DFT results

At the DFT (LDA) level, a bilayer of SnSSe (S-Sn-Se from the bottom) on PtSe2 sliding from AbC AcB to AbC BaC stacking (sites lettered from the bottom, anions in capitals, strained to a common lattice) (remark: not checked against measurements; rough, as the gap is nearly or fully closed) shows a Δ(V<sub>vac</sub>,top − V<sub>vac</sub>,bottom) of -238.0 mV, a switchable 2D polarization (half the absolute change in out-of-plane dipole moment per unit area) of 1.054 pC/m, a ΔE<sub>slide</sub> out of the AbC BaC stacking configuration of 30.23 meV per unit cell, an interlayer sliding barrier per area (AbC BaC start) of 2.568 meV/Å², a ΔE<sub>slide</sub> out of the AbC AcB stacking configuration of 16.48 meV per unit cell and a peak shear stress τ<sub>max</sub>, sliding from the AbC BaC stacking of 502 MPa.

At the HSE06-D3(BJ) on r2SCAN+rVV10 geometries level, a bilayer of GaSe-type Ga2SSe (S-Ga-Ga-Se from the bottom) on H-MoTe2 sliding from AbA BccB to AbA CaaC stacking (sites lettered from the bottom, anions in capitals, strained to a common lattice) (remark: not checked against measurements) shows a Δ(V<sub>vac</sub>,top − V<sub>vac</sub>,bottom) of 47.7 mV and a switchable 2D polarization (half the absolute change in out-of-plane dipole moment per unit area) of 0.211 pC/m.